harmonic transition-state theory on rev-vdW-DF2 predicts that the ethyl-to-ethylidene step CpRu(CO)2Et* → CpRu(CO)2(CHCH3)* + H* on Ru(10-15) with a precoverage of 4.1 C2H5 per square nanometre (surface cell area 1.69 nm²) (remark: this method missed its lab check on clean surfaces' barriers; may be too fast, as any rise to the separated fragments isn't counted) has a base-10 logarithm of the forward reaction rate constant in s⁻¹ at 200 °C of 13.0, a base-10 logarithm of the forward reaction rate constant in s⁻¹ at 300 °C of 13.1 and a base-10 logarithm of the forward reaction rate constant in s⁻¹ at 400 °C of 13.1. harmonic transition-state theory on RPBE//rev-vdW-DF2 gives the reaction Si3H8* + I* → SiH3SiH2SiH2* + HI* on Si-terminated hexagonal MoSi2(10-11) (remark: the surface itself rearranges; the barrier may be too low, as DFT didn't follow the whole path) a log10 of the site-normalized forward rate constant in s⁻¹ at unit coverages, 200 °C of -4.3, a log10 of the site-normalized forward rate constant in s⁻¹ at unit coverages, 300 °C of -1.6 and a log10 of the site-normalized forward rate constant in s⁻¹ at unit coverages, 400 °C of 0.3. harmonic transition-state theory on optB88-vdW//rev-vdW-DF2 gives the dissociation of adsorbed HCOOH to adsorbed CHOH and O on Ir(111) with 3.1 preadsorbed acetylacetonate ligands per nm² (1.61 nm² cell, acac: acetylacetonate) (remark: the same calculation in rev-vdW-DF2 missed its lab check on clean surfaces' barriers; the layer rearranges into a lower form than its reference; the layer has a lower arrangement that the search missed; counts from the reactant's rearranged layer; the top may be too high, as its layer is in a higher form than the reactant's; the search may have missed a lower arrangement of the layer) a base-10 logarithm of the forward reaction rate constant in s⁻¹ at 200 °C of -8.7, a base-10 logarithm of the forward reaction rate constant in s⁻¹ at 300 °C of -5.4, a base-10 logarithm of the forward reaction rate constant in s⁻¹ at 400 °C of -3.0 and a log10 of the site-normalized backward rate constant in s⁻¹ at unit coverages, 300 °C of 6.9. harmonic transition-state theory on optB88-vdW//rev-vdW-DF2 predicts that the reaction SiH3N(CH3)2* → SiH2N(CH3)2* + H* on Ni/Si-terminated NiSi(010) (axes b < a < c) (remark: the same calculation in rev-vdW-DF2 missed its lab check on barriers) has a base-10 logarithm of the forward reaction rate constant in s⁻¹ at 200 °C of 13.0, a base-10 logarithm of the forward reaction rate constant in s⁻¹ at 300 °C of 13.0, a base-10 logarithm of the forward reaction rate constant in s⁻¹ at 400 °C of 13.1, a log10 of the site-normalized backward rate constant in s⁻¹ at unit coverages, 300 °C of 6.8 and a log10 of the reactive sticking coefficient at 300 °C of 0.0. harmonic transition-state theory on optB88-vdW//rev-vdW-DF2 predicts that the reaction Si2H6* → 2 SiH3* on Ni-terminated δ-Ni2Si(100) (axes b < a < c) precovered with 5.7 Cl per nm² (surface cell area 1.05 nm²) (remark: the same calculation in rev-vdW-DF2 missed its lab check on clean surfaces' barriers; the layer rearranges into a higher form than its reference, and a lower one may exist; it may split as it lands; a lower path, on which other bonds change too, may exist) has a base-10 logarithm of the forward reaction rate constant in s⁻¹ at 200 °C of 0.0, a base-10 logarithm of the forward reaction rate constant in s⁻¹ at 300 °C of 2.1 and a base-10 logarithm of the forward reaction rate constant in s⁻¹ at 400 °C of 3.6. harmonic transition-state theory on rev-vdW-DF2 gives the HCHO* → CH2* + O* step on a η2-CuAl(001) slab with Al/Cu termination, Miller indices referred to axes b < c < a (remark: this method missed its lab check on barriers) a base-10 logarithm of the forward reaction rate constant in s⁻¹ at 200 °C of 3.6, a base-10 logarithm of the forward reaction rate constant in s⁻¹ at 300 °C of 5.3, a base-10 logarithm of the forward reaction rate constant in s⁻¹ at 400 °C of 6.5, a log10 of the site-normalized backward rate constant in s⁻¹ at unit coverages, 300 °C of -1.7 and a log10 of the reactive sticking coefficient at 300 °C of 0.0. harmonic transition-state theory on RPBE//rev-vdW-DF2 predicts that the reaction Ru(CO)* → Ru* + CO* on Al-terminated RuAl(100) precovered with 16.7 O per nm² (surface cell area 1.07 nm²) (remark: the surface itself rearranges; the layer rearranges into a lower form than its reference; the layer has a lower arrangement that the search missed; counts from the reactant's rearranged layer; the top may be too high, as its layer is in a higher form than the reactant's; only an estimate, as no saddle converged; may be too fast, as any rise to the separated fragments isn't counted) has a base-10 logarithm of the forward reaction rate constant in s⁻¹ at 200 °C of -3.4, a base-10 logarithm of the forward reaction rate constant in s⁻¹ at 300 °C of -0.6 and a base-10 logarithm of the forward reaction rate constant in s⁻¹ at 400 °C of 1.5. harmonic transition-state theory on optB88-vdW//rev-vdW-DF2 predicts that the reaction SiH2Cl2* → SiH2Cl* + Cl* on Si-terminated PtSi(011) (axes b < a < c) precovered with 4.4 PF3 per nm² (surface cell area 1.58 nm²) (remark: the same calculation in rev-vdW-DF2 missed its lab check on clean surfaces' barriers; the layer has a lower arrangement that the search missed; the surface itself rearranges; the layer rearranges into a higher form than its reference, and a lower one may exist; the search may have missed a lower arrangement of the layer) has a base-10 logarithm of the forward reaction rate constant in s⁻¹ at 200 °C of 4.9, a base-10 logarithm of the forward reaction rate constant in s⁻¹ at 300 °C of 6.1, a base-10 logarithm of the forward reaction rate constant in s⁻¹ at 400 °C of 6.9 and a log10 of the reactive sticking coefficient at 300 °C, neglecting site blocking by the layer of -6.8. harmonic transition-state theory on r2SCAN+rVV10//rev-vdW-DF2 predicts that the reaction Al(N(CH3)2)2(acac)* → Al(N(CH3)2)(acac)* + N(CH3)2* on Al-terminated Ni2Al3(10-11) (acac: acetylacetonate) (remark: the same calculation in rev-vdW-DF2 missed its lab check on barriers) has a base-10 logarithm of the forward reaction rate constant in s⁻¹ at 200 °C of 7.1, a base-10 logarithm of the forward reaction rate constant in s⁻¹ at 300 °C of 8.2, a base-10 logarithm of the forward reaction rate constant in s⁻¹ at 400 °C of 9.0, a log10 of the site-normalized backward rate constant in s⁻¹ at unit coverages, 300 °C of 6.2 and a log10 of the reactive sticking coefficient at 300 °C of 0.0. harmonic transition-state theory on RPBE//rev-vdW-DF2 predicts that the reaction Rh(C2H4)2(Cp)* → Rh(C2H4)2* + (Cp)* on Rh(211) precovered with 1.7 (Cp) per nm² (surface cell area 1.78 nm²) (remark: the layer rearranges into a higher form than its reference, and a lower one may exist; an adsorbate's ring lies on the surface, and has nearly left its metal; an adsorbed state may be short-lived; the saddle has no imaginary mode on a rigid slab; the search may have missed a lower arrangement of the layer; the saddle is mainly another motion than the bond's breaking; may be too fast, as any rise to the separated fragments isn't counted; the reactant is unbound in this method, so this means little) has a base-10 logarithm of the forward reaction rate constant in s⁻¹ at 200 °C of 13.0, a base-10 logarithm of the forward reaction rate constant in s⁻¹ at 300 °C of 13.1 and a base-10 logarithm of the forward reaction rate constant in s⁻¹ at 400 °C of 13.1. harmonic transition-state theory on rev-vdW-DF2 predicts that H elimination from adsorbed cyclo[CH2CH2CH2CH2CH2CH] to adsorbed cyclo[CH2CH2CH2CH2CHCH] plus adsorbed H on the Si-terminated Mo5Si3(110) surface (remark: this method missed its lab check on barriers; the barrier may be too low, as DFT didn't follow the whole path) has a base-10 logarithm of the forward reaction rate constant in s⁻¹ at 200 °C of 2.6, a base-10 logarithm of the forward reaction rate constant in s⁻¹ at 300 °C of 4.3, a base-10 logarithm of the forward reaction rate constant in s⁻¹ at 400 °C of 5.6 and a log10 of the site-normalized backward rate constant in s⁻¹ at unit coverages, 300 °C of 0.1. harmonic transition-state theory on RPBE//rev-vdW-DF2 gives the reaction Al(CH3)Cl* → AlCl* + CH3* on Al/Cu-terminated θ-CuAl2(101) a base-10 logarithm of the forward reaction rate constant in s⁻¹ at 200 °C of 5.1, a base-10 logarithm of the forward reaction rate constant in s⁻¹ at 300 °C of 6.2, a base-10 logarithm of the forward reaction rate constant in s⁻¹ at 400 °C of 7.0 and a log10 of the site-normalized backward rate constant in s⁻¹ at unit coverages, 300 °C of 6.1. harmonic transition-state theory on r2SCAN+rVV10//rev-vdW-DF2 predicts that the elementary step Ta(N(CH3)2)4(NH2)* → Ta(N(CH3)2)3(NH2)* + N(CH3)2* on the N-terminated ε-TaN(10-11) surface (remark: the same calculation in rev-vdW-DF2 missed its lab check on barriers) has a base-10 logarithm of the forward reaction rate constant in s⁻¹ at 200 °C of 5.8, a base-10 logarithm of the forward reaction rate constant in s⁻¹ at 300 °C of 7.0, a base-10 logarithm of the forward reaction rate constant in s⁻¹ at 400 °C of 7.8 and a log10 of the site-normalized backward rate constant in s⁻¹ at unit coverages, 300 °C of -13.5. harmonic transition-state theory on optB88-vdW//rev-vdW-DF2 predicts that the reaction CH3CH(CH3)OH* → CH3CH(CH3)O* + H* on Mo(110) precovered with 1.1 PhMe per nm² (1.75 nm² cell) (remark: the same calculation in rev-vdW-DF2 missed its lab check on clean surfaces' barriers; may be too fast, as any rise to the separated fragments isn't counted) has a base-10 logarithm of the forward reaction rate constant in s⁻¹ at 200 °C of 11.4, a base-10 logarithm of the forward reaction rate constant in s⁻¹ at 300 °C of 11.7 and a base-10 logarithm of the forward reaction rate constant in s⁻¹ at 400 °C of 11.9. harmonic transition-state theory on r2SCAN+rVV10//rev-vdW-DF2 predicts that the dissociation of adsorbed Co(CO)3(NO) into adsorbed Co(CO)3 and NO on Si-terminated CoSi2(111) with 5.4 preadsorbed N atoms per nm² (surface cell area 1.12 nm²) (remark: the same calculation in rev-vdW-DF2 missed its lab check on clean surfaces' barriers; the surface itself rearranges; the layer rearranges into a higher form than its reference, and a lower one may exist; the layer has a lower arrangement that the search missed; the barrier may be too high, as the path starts above the reactants' lowest state; the saddle has no imaginary mode on a rigid slab; may include a further rebuilding of the surface; the layer is metastable) has a base-10 logarithm of the forward reaction rate constant in s⁻¹ at 200 °C of 6.0, a base-10 logarithm of the forward reaction rate constant in s⁻¹ at 300 °C of 7.0 and a base-10 logarithm of the forward reaction rate constant in s⁻¹ at 400 °C of 7.8. harmonic transition-state theory on optB88-vdW//rev-vdW-DF2 gives the reaction Al(CH3CH(CH2)CH3)(acac)* → Al(acac)* + CH3CH(CH2)CH3* on Al-terminated NiAl(100) (acac: acetylacetonate) (remark: the same calculation in rev-vdW-DF2 missed its lab check on barriers) a base-10 logarithm of the forward reaction rate constant in s⁻¹ at 200 °C of -3.2, a base-10 logarithm of the forward reaction rate constant in s⁻¹ at 300 °C of -0.4, a base-10 logarithm of the forward reaction rate constant in s⁻¹ at 400 °C of 1.6 and a log10 of the site-normalized backward rate constant in s⁻¹ at unit coverages, 300 °C of 3.3. harmonic transition-state theory on optB88-vdW//rev-vdW-DF2 predicts that Zr(C2H5)F3* splitting into ZrF3* and C2H5* on the (110) facet of D0₂₃-ZrAl3, Al-terminated (remark: the same calculation in rev-vdW-DF2 missed its lab check on barriers) has a base-10 logarithm of the forward reaction rate constant in s⁻¹ at 200 °C of 3.8, a base-10 logarithm of the forward reaction rate constant in s⁻¹ at 300 °C of 5.6, a base-10 logarithm of the forward reaction rate constant in s⁻¹ at 400 °C of 6.8 and a log10 of the site-normalized backward rate constant in s⁻¹ at unit coverages, 300 °C of 8.8. harmonic transition-state theory on r2SCAN+rVV10//rev-vdW-DF2 predicts that the dissociation of adsorbed SiH3N(CH3)2 into adsorbed N(CH3)2 and SiH3 on Si-terminated TaSi2(10-12) with 7.9 preadsorbed Cl atoms per nm² (surface cell area 1.53 nm²) (remark: the same calculation in rev-vdW-DF2 missed its lab check on clean surfaces' barriers; the surface itself rearranges; the layer rearranges into a higher form than its reference, and a lower one may exist; an adsorbed state may be short-lived; it may split as it lands; the layer has a lower arrangement that the search missed; may include a further rebuilding of the surface; may be too fast, as any rise to the separated fragments isn't counted) has a base-10 logarithm of the forward reaction rate constant in s⁻¹ at 200 °C of 6.7, a base-10 logarithm of the forward reaction rate constant in s⁻¹ at 300 °C of 7.9 and a base-10 logarithm of the forward reaction rate constant in s⁻¹ at 400 °C of 8.7. harmonic transition-state theory on RPBE//rev-vdW-DF2 predicts that the reaction ScHCp2* + H* → ScCp2* + H2* on Al/Sc-terminated Al3Sc(111) (remark: an adsorbate's ring lies on the surface, and has nearly left its metal; only an estimate, as no saddle converged) has a log10 of the site-normalized forward rate constant in s⁻¹ at unit coverages, 200 °C of 2.1, a log10 of the site-normalized forward rate constant in s⁻¹ at unit coverages, 300 °C of 4.0 and a log10 of the site-normalized forward rate constant in s⁻¹ at unit coverages, 400 °C of 5.3. harmonic transition-state theory on rev-vdW-DF2 gives the reaction cyclo[CH(SiCl2)CHCHCHCH]* → (Cp)* + SiCl2* on Si/Ti-terminated C54-TiSi2(131) (axes a < b < c) (remark: this method missed its lab check on barriers) a base-10 logarithm of the forward reaction rate constant in s⁻¹ at 200 °C of 5.7, a base-10 logarithm of the forward reaction rate constant in s⁻¹ at 300 °C of 7.1, a base-10 logarithm of the forward reaction rate constant in s⁻¹ at 400 °C of 8.1 and a log10 of the site-normalized backward rate constant in s⁻¹ at unit coverages, 300 °C of -4.2.